formula, space group, system, method, remark, result
Ni5Al6, Immm, -, PET-OMat-S (machine-learned potential), -, average volume per atom 12.8 Å3/atom
C2Cl4N3P, Cmcm, at 1 GPa, HSE06+D3, -, calculated band gap Eg 4.83 eV
Cu2MgSnS3Se, Cc, -, SOGGA11, doubtful: it includes the strain energy of another functional's geometry, formation enthalpy -0.45 eV/atom
ordered Mg0.5Zn0.5PbP2O8, C2/m, -, GGA-PBEsol, -, formation enthalpy -1.92 eV/atom
Ca3In2As4, C2/m, -, r2SCAN meta-GGA, -, directionally averaged hole effective mass (harmonic mean) 0.496 m_0; G_Hill 19.20 GPa; polycrystalline Young's modulus (Hill) 50.38 GPa; isotropic Poisson ratio (VRH) 0.312; polycrystalline longitudinal sound velocity 3.874 km/s
Au4B, R-3m, -1.6% biaxial strain in the (0001) plane, DFT-LDA, -, density of states within about 0.2 eV of the Fermi energy 0.348 states/eV per atom
VAu3, Pm-3m, spins tetrahedral, r2SCAN meta-GGA, -, net magnetization 0.00 μ_B/atom
Ag2Pb3, P63/mmc, -, GAM, -, density of states within about 0.2 eV of the Fermi energy 0.460 states/eV per atom